Compound  Space group  System  Functional  Remark  Work function [eV]
hexagonal hafnium digermanide  P6₂22  (0001) face, 7.0 Å thin film  r²SCAN+SOC  -  3.80
WRu2Si  P4/mmm  (110) surface, 4.0 Å film  r2SCAN meta-GGA  -  4.74
tetragonal intermetallic Ti₅WCo₄  P4/mmm  (1 1 0) face, 8.5 Å thin film  DFT (PBEsol)  -  4.33
orthorhombic intermetallic Mg₃PtPd  Cmcm  (1 1 0) face, 8.8 Å thin film  r²SCAN+SOC  -  3.72
alpha-tungsten diphosphide  -  (0 1 0) face, 7.9 Å thin film  SOGGA  -  4.85
triclinic Hf₂Zr₂C₃ (hafnium zirconium carbide)  P1̄  (0 0 1) face, 16.8 Å thin film  r²SCAN+SOC  -  3.10
HfNb₂Se₆ (hafnium niobium selenide)  -  Sb(Nb) in a sheet, substitution level 1/6  HSE06 hybrid DFT  -  5.39
Ca₃Ga₄Si₂ (calcium gallium silicide)  -  film, in (110) orientation,, approximately 8 Å thick, indexed in the ordered unit cell, with Li on the outermost Ca sites  DFT-LDA  -  4.12
MgNiSi  Pnma  (010) surface, 11.9 Å film  DFT (PBEsol)  -  4.46
tetragonal intermetallic IrPt  P4/nmm  (1 0 0) face, 8.2 Å thin film  r2SCAN meta-GGA  -  5.21
tetragonal ScTiSi (scandium titanium silicide)  P4/nmm  (0 0 1) face, 14.3 Å thin film  r²SCAN+rVV10  -  3.24
trigonal Nb₂CSSe  P3m1  2D sheet, 1-layer-thick film  DFT-LDA  doubtful  5.27